{"compound": "gaseous MnCp(CNMe)", "system": "name: (cyclopentadienyl)(methyl isocyanide)manganese", "method": "ωB97M-V//ωB97X-D3(BJ)", "remark": "not checked against measurements; spin-contaminated", "adiabatic ionization energy [eV]": 5.07}